Simulation summary

Q: What does DD-r²SCANH give for HSiBO$_3$ [R3, #146]?
A: The calculated E$_g$ is 12.0 eV.

Q: What does r²SCAN+U give for Mn$_3$Li$_5$F$_{12}$ [P-1, #2] (element: Li)?
A: The average binding energy of the Li atoms is 4.86 eV per atom, the average voltage for complete lithium deintercalation is 4.86 V, the ΔV/V$_0$ on Li insertion (V$_0$ = volume of the Li-free host) is 12.8 %, the energy above the convex hull of competing phases for the host emptied of all lithium is 18 meV per atom and the theoretical specific energy as a cathode material for lithium batteries is 1522 Wh/kg.

Q: What does r²SCAN+rVV10 give for AgNbI6 [P-31c]?
A: The calculated E$_g$ is 0.6 eV.

Task: estimate the DFT (r2SCAN) result for Mn$_2$LuSi$_2$ [I4/mmm, #139].
Answer: largest site-resolved magnetic moment 2.34 μ_B, magnetization 0.00 T, magnitude of the spin polarization at the Fermi level 0.0 % and E(lowest non-FM order) − E(FM) -32 meV per magnetic atom